Computed values

DFT-r2SCAN run on C14 Laves phase Fe2Ti finished: mean Ti Bader volume = 10.9 Å³, mean Fe Bader volume = 14.5 Å³
r2SCAN+rVV10 run on silver magnesium aluminum selenide (Ag2MgAlSe4) (I-4) finished: mean Ag Bader volume = 22.9 Å³, mean Mg Bader volume = 6.8 Å³, mean Al Bader volume = 6.2 Å³, mean Se Bader volume = 35.6 Å³
DFT-r2SCAN run on gadolinium tin hydride (Gd2SnH2) (I4/mmm) finished: mean Gd Bader volume = 18.4 Å³, mean Sn Bader volume = 36.0 Å³, mean H Bader volume = 7.8 Å³
r2SCAN+U run on BaAgFeF7 (Cc) finished: mean Ag Bader volume = 15.0 Å³, mean Ba Bader volume = 24.4 Å³, mean Fe Bader volume = 7.1 Å³, mean F Bader volume = 13.9 Å³
DFT-r2SCAN run on calcium ruthenium oxide (Ca3Ru2O7) (P2/c) finished: mean Ca Bader volume = 11.9 Å³, mean Ru Bader volume = 10.4 Å³, mean O Bader volume = 12.7 Å³
r2SCAN+U+rVV10 run on rubidium potassium manganese chloride (RbKMnCl4) (P2_1/m) finished: mean Rb Bader volume = 28.3 Å³, mean K Bader volume = 21.3 Å³, mean Mn Bader volume = 13.6 Å³, mean Cl Bader volume = 36.1 Å³
r2SCAN+U run on barium strontium copper oxide (BaSr2Cu3O6) (P4/mmm) finished: mean Ba Bader volume = 22.2 Å³, mean Sr Bader volume = 17.6 Å³, mean Cu Bader volume = 14.6 Å³, mean O Bader volume = 13.2 Å³
DFT-r2SCAN run on LiCm(CN2)2 (P2_1/m) finished: mean Li Bader volume = 3.1 Å³, mean Bader volume per curium atom = 17.4 Å³, mean C Bader volume = 6.2 Å³, mean N Bader volume = 15.7 Å³
DFT-r2SCAN run on gold silver antimonide (Au2AgSb) (Pmc2_1) finished: mean Au Bader volume = 20.7 Å³, mean Ag Bader volume = 17.3 Å³, mean Sb Bader volume = 21.3 Å³
r2SCAN+U run on MgFeP2O7 (P-1) finished: mean Mg Bader volume = 5.1 Å³, mean Fe Bader volume = 11.1 Å³, mean P Bader volume = 2.8 Å³, mean O Bader volume = 15.0 Å³
r2SCAN+rVV10 run on SrZn3Sb3 (P63/m) finished: mean Sr Bader volume = 20.2 Å³, mean Zn Bader volume = 18.7 Å³, mean Sb Bader volume = 38.5 Å³
r2SCAN+rVV10 run on potassium cadmium chloride (K4CdCl6) (R-3c) finished: mean K Bader volume = 20.9 Å³, mean Cd Bader volume = 15.5 Å³, mean Cl Bader volume = 33.4 Å³
r2SCAN+U run on BiCuNiO4 (Imma) finished: mean Bi Bader volume = 13.3 Å³, mean Cu Bader volume = 13.5 Å³, mean Ni Bader volume = 8.9 Å³, mean O Bader volume = 12.6 Å³
r2SCAN+rVV10 run on CsLaSn2Br8 (P-1) finished: mean Cs Bader volume = 39.4 Å³, mean La Bader volume = 22.0 Å³, mean Sn Bader volume = 27.6 Å³, mean Br Bader volume = 39.9 Å³
DFT-r2SCAN run on intermetallic Sc3Zn2In4 (C2/m) finished: mean Sc Bader volume = 13.5 Å³, mean Zn Bader volume = 19.7 Å³, mean In Bader volume = 26.7 Å³
DFT-r2SCAN run on intermetallic AgAuZn5 (Imma) finished: mean Ag Bader volume = 19.6 Å³, mean Au Bader volume = 20.9 Å³, mean Zn Bader volume = 14.3 Å³
DFT-r2SCAN run on intermetallic Hf3Mn2Co (Pmmm) finished: mean Hf Bader volume = 14.8 Å³, mean Mn Bader volume = 17.4 Å³, mean Co Bader volume = 17.9 Å³
DFT-r2SCAN run on CCe2ClN3 (Cmmm) finished: mean Ce Bader volume = 19.5 Å³, mean C Bader volume = 6.6 Å³, mean N Bader volume = 16.0 Å³, mean Cl Bader volume = 29.0 Å³
DFT-r2SCAN run on intermetallic BaCa2MgRh (P4/mmm) finished: mean Ba Bader volume = 39.7 Å³, mean Ca Bader volume = 19.5 Å³, mean Mg Bader volume = 18.8 Å³, mean Rh Bader volume = 66.2 Å³
DFT-r2SCAN run on M-type O4TaY finished: mean Y Bader volume = 11.9 Å³, mean Ta Bader volume = 9.5 Å³, mean O Bader volume = 13.0 Å³
DFT-r2SCAN run on intermetallic Nb5Ni (Cmmm) finished: mean Nb Bader volume = 17.0 Å³, mean Ni Bader volume = 15.9 Å³
DFT-r2SCAN run on Rh2ZnAl (Fm-3m) finished: mean Rh Bader volume = 18.6 Å³, mean Zn Bader volume = 10.2 Å³, mean Al Bader volume = 5.3 Å³
DFT-r2SCAN run on protactinium palladium phosphide (PaPdP2) (I4/mmm) finished: mean Pa Bader volume = 18.4 Å³, mean Pd Bader volume = 15.6 Å³, mean P Bader volume = 18.1 Å³
DFT-r2SCAN run on intermetallic Zr6Ga2Al (P-62m) finished: mean Zr Bader volume = 18.9 Å³, mean Ga Bader volume = 25.7 Å³, mean Al Bader volume = 24.2 Å³
DFT-r2SCAN run on intermetallic TaV5Mo6 (Immm) finished: mean Ta Bader volume = 15.2 Å³, mean V Bader volume = 10.9 Å³, mean Mo Bader volume = 17.9 Å³
r2SCAN+rVV10 run on rubidium potassium tin selenide (RbKSnSe3) (P-1) finished: mean Rb Bader volume = 29.4 Å³, mean K Bader volume = 22.7 Å³, mean Sn Bader volume = 21.5 Å³, mean Se Bader volume = 43.6 Å³
DFT-r2SCAN run on neodymium titanium oxide (Nd2Ti4O11) (C2/c) finished: mean Nd Bader volume = 16.2 Å³, mean Ti Bader volume = 7.0 Å³, mean O Bader volume = 13.5 Å³
DFT-r2SCAN run on calcium copper germanide (Ca2Cu3Ge2) (C2/m) finished: mean Ca Bader volume = 13.7 Å³, mean Cu Bader volume = 17.2 Å³, mean Ge Bader volume = 23.9 Å³
DFT-r2SCAN run on Nowotny chimney-ladder Si7Tc4 finished: mean Tc Bader volume = 15.7 Å³, mean Si Bader volume = 12.2 Å³
r2SCAN+rVV10 run on K2Cu2USe4 (C2/m) finished: mean K Bader volume = 21.0 Å³, mean Cu Bader volume = 14.2 Å³, mean U Bader volume = 20.3 Å³, mean Se Bader volume = 32.5 Å³
r2SCAN+U run on barium molybdenum oxide (Ba4Mo3O10) (C2/m) finished: mean Ba Bader volume = 22.1 Å³, mean Mo Bader volume = 10.3 Å³, mean O Bader volume = 12.8 Å³
DFT-r2SCAN run on strontium iridium fluoride (SrIrF6) (C2/m) finished: mean Sr Bader volume = 16.6 Å³, mean Ir Bader volume = 12.4 Å³, mean F Bader volume = 12.9 Å³